formula  space group  case  method  remark  result
orthorhombic MnRh6Al5 (010)  Cmmm, #65  18.9-Å-thick slab  DFT (r2SCAN)  -  average DOS within approximately ±0.2 eV of the Fermi level 0.249 states/eV per atom; spin polarisation in the vicinity of the Fermi level 5.04 %; highest spin moment of any atom 4.019 Bohr magnetons
cubic MgScZnIn (110)  F-43m, #216  16.8-Å-thick slab  DFT (LDA)  -  average DOS within approximately ±0.2 eV of the Fermi level 0.441 states/eV per atom
monoclinic Rh5Cu (110)  C2/m, #12  13.6-Å-thick slab  DFT-PBEsol  -  average DOS within approximately ±0.2 eV of the Fermi level 1.680 states/eV per atom
Ga-III  I4/mmm  -  OFR2  -  average DOS within approximately ±0.2 eV of the Fermi level 0.351 states/eV per atom; average vF 17.36 10⁵ m/s
tetragonal Mg4Pd5Au (110)  P4/mmm, #123  4.5-Å-thick slab  HSE03  doubtful  average DOS within approximately ±0.2 eV of the Fermi level 0.249 states/eV per atom
tetragonal TaPt4 (101)  I4/m, #87  13.3-Å-thick slab  HISS  -  average DOS within approximately ±0.2 eV of the Fermi level 0.447 states/eV per atom
orthorhombic V2AuS4  Imm2, #44  -  rMS-RPBEl  -  average DOS within approximately ±0.2 eV of the Fermi level 0.684 states/eV per atom
hexagonal Hf6VAs2 (10-10)  P-62m, #189  12.7-Å-thick slab  HISS  -  average DOS within approximately ±0.2 eV of the Fermi level 0.544 states/eV per atom
monoclinic Au8CuGe2 (010)  C2/m, #12  16.0-Å-thick slab  DFT (LDA)  -  average DOS within approximately ±0.2 eV of the Fermi level 0.276 states/eV per atom
WPd4  -  (001) film, about 8 Å thick, with Ni for the outermost Pd  DFT (LDA)  -  average DOS within approximately ±0.2 eV of the Fermi level 1.039 states/eV per atom
MnP-type NiSi  Pnma  (001) surface, 13.8 Å film  DFT-PBEsol  -  average DOS within approximately ±0.2 eV of the Fermi level 0.386 states/eV per atom
monoclinic YSc5P6 (010)  C2/m, #12  5.6-Å-thick slab  N12  -  average DOS within approximately ±0.2 eV of the Fermi level 0.500 states/eV per atom
tetragonal RhPt3 (110)  P4/mmm, #123  5.8-Å-thick slab  TASK  -  average DOS within approximately ±0.2 eV of the Fermi level 1.649 states/eV per atom
Fe2AgS3  P21/c  (001) surface, 10.6 Å film  DFT-PBEsol  doubtful  average DOS within approximately ±0.2 eV of the Fermi level 0.523 states/eV per atom; spin polarisation in the vicinity of the Fermi level -26.61 %; highest spin moment of any atom 2.478 Bohr magnetons
tetragonal Y3Zn2Ga  P4/mmm, #123  -  TASK  -  average DOS within approximately ±0.2 eV of the Fermi level 0.577 states/eV per atom
orthorhombic La6AgIn5 (100)  Cmmm, #65  8.2-Å-thick slab  DFT (r2SCAN)  -  average DOS within approximately ±0.2 eV of the Fermi level 1.187 states/eV per atom
monoclinic LaCoAl (010)  C2/m, #12  8.9-Å-thick slab  WC  -  average DOS within approximately ±0.2 eV of the Fermi level 0.813 states/eV per atom
monoclinic Ru4Ni3  C2/m, #12  -  r²SCAN+rVV10  -  average DOS within approximately ±0.2 eV of the Fermi level 1.033 states/eV per atom
orthorhombic CoIn2 (100)  Fddd, #70  7.7-Å-thick slab  DFT (r2SCAN)  -  average DOS within approximately ±0.2 eV of the Fermi level 0.437 states/eV per atom; highest spin moment of any atom 1.694 Bohr magnetons
Sc4RhGa3  -  thin (110)-oriented layer, with a thickness of about 9 Å  N12  -  average DOS within approximately ±0.2 eV of the Fermi level 0.739 states/eV per atom
VPd2Au2  I4/mmm  (110) surface, 3.9 Å film  r²SCAN+SOC  -  average DOS within approximately ±0.2 eV of the Fermi level 0.922 states/eV per atom
tetragonal PtAg3 (100)  I4/mmm, #139  4.0-Å-thick slab  r²SCAN+SOC  -  average DOS within approximately ±0.2 eV of the Fermi level 0.452 states/eV per atom
cubic HfGe (001)  Fm-3m, #225  5.4-Å-thick slab  DFT (r2SCAN)  -  average DOS within approximately ±0.2 eV of the Fermi level 0.328 states/eV per atom
orthorhombic Ba3Al2GeSi (010)  Imm2, #44  12.5-Å-thick slab  DFT-PBEsol  -  average DOS within approximately ±0.2 eV of the Fermi level 0.688 states/eV per atom